Calculated properties

At the r2SCAN+rVV10 level, the reaction C2H2(g) → C2H2* (addition to dangling bonds; one C atom bonds to each site) at the two atoms of one dimer (bare Si and bare Si) on otherwise passivated Si(001)-(2×1):Cl surface (periodic cell with a 2.36 nm² cross section) shows a C-Si distance at the transition state (a bond that the reaction forms, shorter of two) of 2.13 Å and a C-Si distance at the transition state (a bond that the reaction forms, longer of two) of 3.19 Å. According to DFT-HSE06, a palladium substitutional on titanium in tetragonal BaTiO3 (Δμi = 0 for all elements, relative to the elemental phases) (remark: the perfect host is probably unstable at 0 K; a lower state may be missing; a hybrid suits this metal reservoir poorly; not checked against measurements) has an E_form at the VBM (q = -3) of 15.41 eV. At the collision-limit rate theory on CCSD(T)//ωB97X-D3(BJ) level, the gas-phase ligand exchange TiH2Br2 + SiH4 → TiH3Br + SiH3Br (remark: not checked against measurements; no saddle was found, and the real rate may be far lower; the pair may lose H2 instead) shows an upper bound on log10(k∞/cm³ molecule⁻¹ s⁻¹) at 100 °C of -27.9, an upper bound on log10(k∞/cm³ molecule⁻¹ s⁻¹) at 200 °C of -23.8, an upper bound on log10(k∞/cm³ molecule⁻¹ s⁻¹) at 300 °C of -21.1 and an upper bound on log10(k∞/cm³ molecule⁻¹ s⁻¹) at 400 °C of -19.2. At the r2SCAN on r2SCAN+rVV10 geometries level, a Co atom (bonded to 4 C and Co, and to 2 Ru of the surface; one of 2 alike) of intact adsorbed dicobalt hexacarbonyl tert-butylacetylene on bare Ru(0001) (coverage 0.63 per nm²) (remark: partly dissociated, with a bond stretched by over 18%) shows a ground-state Bader charge of Co of 0.53 e, a Q_Bader of Co (final state, incl. core-hole charge) of 0.37 e and an increase in the adsorbate's Bader electron population with the core hole (an overestimate of the charge transfer) of 0.97. According to DFT-PBEsol, the polar Pca2₁ phase of Hf0.5Zr0.5O2 with 6.25 cat.% Ba and 12.5 cat.% Nb (no applied stress, Hf13Zr13Nb4Ba2O64 quasirandom supercell (one configuration), homogeneous reversal via polar-spacer layer interchange) (remark: not checked against measurements) has an energy difference between the reversed and initial states at fixed dopant positions of -5.6 meV per formula unit and a c-axis spontaneous polarization, half the polarization change on switching of 49.7 μC/cm2. According to RPBE on rescaled PBEsol geometries, a free-standing 0.79 nm thick (0001) film of Co [P63/mmc] (4 atomic layers, with 9.6 H atoms/nm² adsorbed in an ordered layer on the top face) (remark: not checked against measurements) has an energy of adsorption per hydrogen atom from 1/2 H2, negative when bound, neglecting zero-point vibrations of -0.33 eV. According to DFT-r2SCAN, a hydrogen interstitial paired with interstitial oxygen in polar orthorhombic HfO2 [Pca21, orthorhombic] (charge -3, C1 symmetry, local vibrational mode: the 2nd highest of 4) has a wave number within the harmonic approximation of 1296 cm-1, a harmonic mode frequency ω (96-site supercell, Brillouin zone sampled at one point) of 1300 cm-1 and a harmonic vibrational frequency of the deuterated defect (H → D) of 936 cm-1. According to HSE06 on r2SCAN geometries, an O atom (bonded to 2 In, 1 Ga and 1 Zn; 3.07 Å from the defect) at an O vacancy holding one H (charge +1; as H on metal; the missing O was bonded to 2 In and 2 Zn; nearest metals Zn at 2.0 Å, In at 2.3 Å, In at 2.3 Å, Zn at 3.0 Å and Zn at 3.1 Å) in a-In–Ga–Zn–O with cation ratio In:Ga:Zn = 2:1:3 (remark: such values missed their lab check; a learned potential made the glass) has a ¹⁷O NMR quadrupolar coupling parameter C_Q of -2.94 MHz. At the HSE06 ΔSCF on r2SCAN geometries level, a zirconium substitutional on yttrium paired with a zirconium substitutional on yttrium in cubic Y2O3 [Ia-3, cubic] (charge 0, on the Y site with 6 O at 2.25 to 2.33 Å, atom: Zr with 6 O at 2.11 to 2.43 Å, part of the defect) (remark: such values missed their lab check, which had only other elements) shows a ΔEB(Zr 3d) relative to Zr_Y (q = +1) of -1.58 eV. At the ωB97M-V/C-PCM//B3LYP-D4 level, Ge–H bond oxidation in GeH(GeH3)2-H (germanium cluster model) by aqueous Cl2 (+3 explicit H2O, 1 M etchant, 1-step oxidation) (remark: this method missed its lab check) shows a G(product complex) − G(separated reactants) at 25 °C of -262.1 kJ mol⁻¹. At the RPBE ΔSCF on r2SCAN+rVV10 geometries level, an N atom (bonded to 2 C, and to Ti of the surface; one of 2 alike) of intact adsorbed Sn(NMe2)4 on bare, unpassivated (001) surface of the C54 polymorph of TiSi2 (coverage 0.64 × 10¹⁴ cm⁻²) (remark: not checked against measurements; the thin slab distorts; the surface is metastable, as it has a lower form; partly dissociated, with a bond stretched by over 18%; at best metastable, as a reacted form is lower) shows a vacuum-referenced N 1s binding-energy shift (using the adsorbate-free surface work function) relative to N bonded to 2 C and Sn in gaseous Sn(NMe2)4 of -1.68 eV. According to LAK on r2SCAN geometries, a Zn atom (bonded to 3 O; to 5 O without the defect; 1.95 Å from the defect) at an O vacancy holding one H (charge -1; as H on metal; the missing O was bonded to 1 In, 1 Ga and 2 Zn; nearest metals Ga at 1.7 Å, Zn at 1.9 Å, Zn at 1.9 Å, In at 2.6 Å and Ga at 3.2 Å) in a-In–Ga–Zn–O with cation ratio In:Ga:Zn = 4:2:3 (remark: such values missed their lab check; a learned potential made the glass; metals trap two of the electrons, and in HSE06 such forms are almost never as stable as charge +1) has a ⁶⁷Zn NMR quadrupolar coupling parameter C_Q of 17.3 MHz. According to r2SCAN+rVV10 + harmonic transition-state theory on rescaled rev-vdW-DF2 geometries and vibrations, O diffusion into the Si-terminated ZrSi2(021) surface (c < a < b setting, O overlayer of 4.9 nm⁻² (3/cell), least-bound adatom moving from its lowest-energy surface site to its lowest-energy site at depth ≤ 2.58 Å, the rest remaining on the surface) (remark: not checked against measurements) has a log₁₀(k/s⁻¹) at 200 °C of -6.9, a log₁₀(k/s⁻¹) at 300 °C of -3.5 and a log₁₀(k/s⁻¹) at 400 °C of -1.0. According to transition-state theory with Eckart tunneling on PBE0-D3(BJ)//ωB97X-D3(BJ), the gas-phase formation of W(CH3)4F2 and CH4 from W(CH3)5F and HF by protonolysis (remark: the same calculation in ωB97M-V missed its lab check on rates) has a log10(k∞/cm³ molecule⁻¹ s⁻¹) at 100 °C of -17.2, a log10(k∞/cm³ molecule⁻¹ s⁻¹) at 200 °C of -16.6, a log10(k∞/cm³ molecule⁻¹ s⁻¹) at 300 °C of -16.1 and a log10(k∞/cm³ molecule⁻¹ s⁻¹) at 400 °C of -15.8. At the DFT-r2SCAN level, an O atom (bonded to 2 Ga and 1 Zn; 2.82 Å from the defect) at interstitial H (charge -1; as H on metal; nearest metals Ga at 1.7 Å, Zn at 1.7 Å, Ga at 2.6 Å, Zn at 2.9 Å and Zn at 3.3 Å) in amorphous gallium-zinc oxide (1:2 Ga:Zn) (remark: such values missed their lab check; a learned potential made the glass; usually not the lowest form at this charge; the sign means little, as η is near 1) shows a ¹⁷O NMR quadrupolar coupling parameter C_Q of 4.86 MHz and an electric-field-gradient (EFG) asymmetry η of 0.92. According to HSE06 on r2SCAN geometries, an In atom (bonded to 5 O at 2.07 to 2.18 Å) in a-In–Ga–Zn–O with cation ratio In:Ga:Zn = 3:1:1 (no defects, quench #5) (remark: such values missed their lab check, which had only other elements; a learned potential made the glass) has a ¹¹⁵In nuclear quadrupole coupling constant (C_Q) of 257 MHz. At the HSE06-D3(BJ)//r2SCAN+rVV10 level, the reaction Ni(THF)* + 2 Cl* → NiCl2(THF)(g) at the added Ni atom (originally bonded to 4 Cl) on NiCl2(10-14) with one added NiCl2 unit (1.44 nm² cell) (remark: not checked against measurements) shows an energy to desorb the etch product of 1.76 eV. According to r2SCAN+rVV10, trisilylamine adsorbed on fluorinated rutile TiO2(110), with 5.2 terminal F and 5.2 bridging F per nm² (coverage 0.87 × 10¹⁴ cm⁻², molecular state) (remark: the gap nearly closes, so it's sensitive to the cell and method; the surface is metastable, as it has a lower form; at best metastable, as a reacted form is lower in r2SCAN+rVV10) has a minimum non-bonding separation of adsorbate Si from surface F of 3.08 Å. At the DFT-r2SCAN level, an H atom (of a hydroxyl; nearest O at 0.998 and 1.69 Å; its O has Ga at 1.92 Å (which has 4 O), In at 2.17 Å (6 O), In at 2.46 Å (6 O)) at interstitial H (charge +1; as a hydroxyl; nearest metals Ga at 2.5 Å, In at 2.6 Å, Ga at 2.6 Å, In at 2.7 Å and In at 2.8 Å) in amorphous In-Ga-Zn oxide (In:Ga:Zn = 3:2:1) (remark: such values missed their lab check, which had only other elements; a learned potential made the glass) shows a ²H quadrupole coupling constant C_Q of 0.195 MHz and an electric-field-gradient (EFG) asymmetry η of 0.04. At the HSE06+D3(BJ)//r2SCAN+rVV10 level, an adsorbed magnesium cluster of 4 atoms on clean GaN(10-10) (lowest-lying isomer found, unreacted with the support) (remark: the same calculation in r2SCAN+rVV10 missed its lab check; the intact adatom is only metastable) shows a binding energy per atom relative to isolated adatoms (positive = bound) of 0.08 eV. At the r2SCAN+rVV10 level, a free-standing (011) film of 10 cation layers cut from polar orthorhombic (Pca21) ZrO2 (polar axis c, bare) (remark: not checked against measurements; it may have no barrier to the lower form; only metastable) shows a mean bond length of oxygen with 2 cation neighbours on the negatively polarised face of 2.01 Å, an average partial charge (Bader) of O with cation coordination number 2 at the negative polar surface of -1.25 e, a mean bond length of oxygen with 3 cation neighbours on the negatively polarised face of 2.12 Å and an average partial charge (Bader) of O with cation coordination number 3 at the negative polar surface of -1.32 e. At the PBE0-D3(BJ)//ωB97X-D3(BJ) level, the gas-phase dissociative electron attachment e⁻ + Ti(SiMe3)(OMe)3 → Ti(SiMe3)(OMe)2 + OCH3⁻ (remark: not checked against measurements) shows a thermochemical threshold at 0 K of 2.94 eV. At the ωB97M-V/C-PCM//B3LYP-D4 level, F⁻/NH4⁺ attack on the Si–N bond of Si(OSiH3)3–NHSiH3 (SiON cluster model) in water (1 M pre-complexed etchant, +3 explicit H2O, associative route) (remark: this method missed its lab check) shows a G(product complex) − G(separated reactants) at 25 °C of 1.1 kJ mol⁻¹. According to DFT-r2SCAN, a Ga atom (bonded to 4 O; 3.07 Å from the defect) at interstitial H (charge +1; as a hydroxyl; nearest metals Ga at 2.3 Å, Ga at 2.4 Å, Ga at 2.7 Å, Ga at 2.9 Å and Ga at 3.1 Å) in amorphous gallium-zinc oxide (5:1 Ga:Zn) (remark: such values missed their lab check; a learned potential made the glass) has a ⁷¹Ga quadrupolar coupling constant C_Q of 25.6 MHz and an electric-field-gradient (EFG) asymmetry η of 0.23. According to DFT-r2SCAN, a technetium substitutional on aluminum in α-Al2O3 (net magnetization 2 μB (q = +2), 3 μB (q = +1)) (remark: such energies were too low in their lab check) has an Eem^vert (e⁻ capture, initial q = +2) of 5.59 eV and an E_opt (vertical), hole photoionization to the valence band from charge +2 of 1.56 eV. According to RPBE, Mn_3/(2×1)-O/W(110) (θ_O = 0.5 ML, O at 3-fold hollow sites) (putative ground state, reactive adsorption included) (remark: the same calculation in r2SCAN+rVV10 missed its lab check; it reacts with the surface, and a lower structure may well be missing) has a binding energy per atom relative to isolated adatoms (positive = bound) of 0.57 eV and an average energy per atom needed to remove all atoms of the cluster from the surface to vacuum as free atoms of 2.74 eV. At the HISS level, a Si dangling bond (backed by two O and one Si) with added OH near the interface of SiO2 on Si(001) (model 2) (0.9 Å into the a-SiO2 from interface 1) (remark: one site in one model; shallow levels aren't counted; a lower structure may be missing) shows a charge state of lowest formation energy over the whole Si band gap of 0.00 e. According to r2SCAN+rVV10, the removal of one surface atom as Ir(g) on initially bare Ir(100), after adsorbing 0.9 I per nm² (1.18 nm² cell) (remark: not checked against measurements; an upper bound) has an energy of removal at the most favourable site found, using surface ligands where any are needed of 8.11 eV. According to DFT-HSE06, a phosphorus substitutional on oxygen in quartz (SiO2) [P3221, trigonal] (remark: the carriers may be the host's own; a charge may not be stable; the host's gap may be too narrow; not checked against measurements) has a trap level Et − Ev (+4/+3) of 0.72 eV and a trap depth Ec − Et (+4/+3) of 7.10 eV. At the r2SCAN (VASP) level, Si-site O at the (111) ISF in SiC [F-43m, cubic] (q = 0) shows a net atomic charge of O from Bader analysis, site nearest the fault plane of -0.7 e, a distance from O on the site closest to the fault plane to its nearest C neighbor of 1.586 Å, an off-center displacement of O at the site closest to the fault plane of 0.37 Å, a Q_Bader(O), far from the fault of -0.7 e, a minimum O–C distance far from the fault plane of 1.600 Å and a distance of the O atom from its ideal site in the bulk-like region far from the fault of 0.40 Å. At the r2SCAN on HSE06 geometries level, Mg on Al's site next to a vacancy of Al in wurtzite AlN [P63mc] (charge 0, spin 1, about Cs symmetry, nucleus: Mg with 4 N at 2.01 to 2.06 Å, part of the defect, 3.11 Å from the atom with the most spin) (remark: the ground state is unsure; may be spin-contaminated) shows a magnesium-25 quadrupole coupling constant eQV_zz/h of 5.85 MHz and a N↑ − N↓ in the atom's Voronoi cell of -0.001 electrons. At the RPBE//rev-vdW-DF2 level, the reaction Co(iPr-dad)* → Co* + iPr-dad* on Co/Si-terminated CoSi2(110) (iPr-dad: 1,4-diisopropyl-1,4-diazabutadiene) (remark: this method puts whole depositions too far uphill) shows a ΔE of reaction with adsorbates at infinite separation of -0.17 eV.